First-principles data

DFT (PBEsol) gives rutile HfO2 (P42/mnm) (remark: doubtful: it includes the strain energy of another functional's geometry) a total energy relative to the CaF₂-type structure of -0.51 meV atom⁻¹. SevenNet-l3i5 (machine-learned potential) gives rutile-type ZrO2 (P42/mnm) a total energy relative to the CaF₂-type structure of -13.48 meV atom⁻¹.